Task: estimate the MACE-MPA-0 (machine-learned potential) result for Pb₃CdSe₃Te (space group R3m, no. 160).
Answer: lowest zone-center optical phonon frequency (negative if imaginary) 34.09 cm⁻¹

Task: estimate the HISS result for Ca2RhPt3 (space group R-3m).
Answer: lowest zone-center optical phonon frequency (negative if imaginary) 78.31 cm⁻¹

Q: What does rVV10 give for HfZrSe₂Te₂ (space group C2/m, no. 12)?
A: The lowest zone-center optical phonon frequency (negative if imaginary) is 55.19 cm⁻¹.

Task: estimate the PBEsol result for Ni₆SiSb (space group P4/mmm, no. 123).
Answer: lowest zone-center optical phonon frequency (negative if imaginary) 120.9 cm⁻¹, ab-plane electron-phonon resistivity at 300 K 18.98 uOhm cm, c-axis electron-phonon resistivity at 300 K 28.53 uOhm cm, electron-phonon interaction constant lambda 0.170 and mean free path of electrons at 300 K 8.712 nm

Task: estimate the r²SCAN result for 1T-palladium ditelluride (ε_[0001] = -2.25%, uniaxial).
Answer: lowest zone-center optical phonon frequency (negative if imaginary) 73.23 cm⁻¹

Q: What does HSE06 give for HgO₂ (mercury peroxide) (space group Pa3̄, no. 205)?
A: The lowest zone-center optical phonon frequency (negative if imaginary) is 50.80 cm⁻¹.

Q: What does r2SCAN+D3(BJ) give for In₂Te₅ (diindium pentatelluride) (space group C2/m, no. 12) (ε_[010] = +2.25%, uniaxial)?
A: The lowest zone-center optical phonon frequency (negative if imaginary) is 18.77 cm⁻¹.

Q: What does optPBE-vdW give for NbAs2 (space group C2/m) (+1.5% biaxial strain in the (001) plane, other dimensions held)?
A: The lowest zone-center optical phonon frequency (negative if imaginary) is 121.8 cm⁻¹.